DFT results

1. α-cristobalite SiO2(101) with 4.9 single silanols per nm², O atom (in Cl3H2HfO3Sn; bonded to H, Sn and Hf) of the adsorbed product of the step Sn-O-H* + HfCl4 → Sn-O-HfCl3* + HCl (earlier: SnCl4 binds at O-H and loses Cl as HCl, then H2O replaces the grafted group's Cl with OH, releasing HCl (three times)), coverage 0.61 per nm²: r2SCAN+rVV10 (remark: the product may have lower forms) d_O-H 0.96 Å, d_O-Sn 2.08 Å, d_O-Hf 2.19 Å, vertical offset Δz from the highest non-H atom of the pre-adsorption surface 2.4 Å